First-principles data

According to HSE06, ReVS2Se2 (P-6m2) (remark: doubtful: it includes the strain energy of another functional's geometry) has a formation energy from the elements of -0.58 eV per atom. At the r²SCAN level, Cu2GaAlO2Se2 (C2) shows a formation energy from the elements of -1.09 eV per atom. At the r²SCAN+rVV10 level, MgAl2S4 (R-3m) shows a formation energy from the elements of -1.43 eV per atom. At the r²SCAN level, ScAgSn2Se4 (P1) shows a formation energy from the elements of -0.80 eV per atom. According to PBEsol, Ga7NP6 (I-4m2) has a formation energy from the elements of -0.34 eV per atom. At the r²SCAN level, Ag6Cu2Zn (Fmmm) shows a formation energy from the elements of 0.04 eV per atom. At the PET-OMat-S (machine-learned potential) level, Ir5Pt3Ni2 (Cm) (Cm order with 55% unlike pairs) shows a formation energy from the elements of 0.06 eV per atom. At the PBEsol level, Zr2Rh (I4/mmm) shows a formation energy from the elements of -0.58 eV per atom.